Computed values

With PBE+D3(BJ), we obtain for CdI2-type magnesium bromide (P3̄m1) (biaxially strained by +0.5% in the (0001) plane) a static dielectric constant of 6.3.